the reaction CH3CH2I* → CH2CH2I* + H* on Ru(0001) precovered with 1.3 cod per nm², 1.59 nm² cell, cod: 1,5-cyclooctadiene; RPBE//rev-vdW-DF2 (remark: the saddle is mainly another motion than the bond's breaking; a reactant or product has no intact minimum; further bonds break past the saddle); forward activation barrier from the adsorbed reactant: 0.14 eV